Formula & Space group & Case & Functional & Result \\
\hline
monoclinic Sr$_{2}$LaTaO$_{6}$ & C2/m, No. 12 & - & DFT-PBEsol & V/N 15.0 Å³/atom \\
rhombohedral CaTiH$_{6}$ & R-3m, No. 166 & - & r2SCAN+D3(BJ) & V/N 9.3 Å³/atom \\
monoclinic Sc$_{3}$Zr$_{2}$Co$_{2}$ & C2/m, No. 12 & under 12 GPa & DFT (r2SCAN) & calculated band gap E$_{g}$ 0.00 eV \\
orthorhombic CuIrSnSe$_{4}$ & Imma, No. 74 & - & DFT-PBEsol & enthalpy of formation -0.35 eV atom⁻¹ \\